Calculated properties

model 3 of the SiO2/Si(001) interface, Si atom (bonded to 2 O at 1.67 Å, 1 B at 1.95 Å and 1 Si at 2.39 Å; bonded to the added B; 0.4 Å into the amorphous SiO2 from the interface) at a Si dangling bond (backed by three Si, a centre of the Pb family) with B in place of the Si (charge -1; spin moment 1 μB; 1.1 Å into the Si from the interface) in a stack by r2SCAN ΔSCF on HSE06 geometries (remark: atoms' shifts narrowly missed their lab check; one small model of the interface; the mean of any spin-split line; the frozen core made Si's shifts 12% too large in test molecules; includes this model's interface dipole) -> Si 2p core-level shift relative to the mean binding energy inside defect-free Si 1.08 eV
heterostructure of SiO2 on 4H-SiC with (11-20) substrate orientation, Si atom (bonded to 3 C at 1.82 to 1.84 Å; 2.1 Å from the defect's centre; 6.9 Å into the 4H-SiC from the interface) at a C vacancy (charge +2; 6.9 Å into the 4H-SiC from the interface) in a stack by r2SCAN ΔSCF on HSE06 geometries (remark: atoms' shifts narrowly missed their lab check; one small model of the interface; the frozen core made Si's shifts 12% too large in test molecules) -> ΔBE(Si 2p) vs. the interior average of defect-free 4H-SiC 0.96 eV